Calculated properties

With RPBE on rescaled r2SCAN geometries, we obtain for the bound B–vacancy pair, with the vacancy on the N site, in trigonal V2N (divanadium nitride) (P-31m) (energetically most favorable N site, B adjacent to 6 V) (remark: not checked against measurements; the lowest interstitial has a host atom off its site, which may take a high barrier to reach; in the undisturbed crystal it would dissolve less, bind to vacancies more strongly and perhaps move faster) an interstitial B–vacancy binding energy without zero-point correction (positive = attractive) of 1.85 eV and an energy released when the vacancy captures an interstitial B atom (positive if exothermic, with r²SCAN zero-point correction) of 1.85 eV.